Task: estimate the hybrid DFT (HSE06) result for a Ca–Mg defect pair (Ca<sub>La</sub>–Mg<sub>Al</sub>) in rhombohedral lanthanum aluminate (remark: the host may rearrange around Ca_La–Mg_Al(+2); a level of Ca_La–Mg_Al may be missing; shallow levels aren't counted).
Answer: max. stable charge state 2 e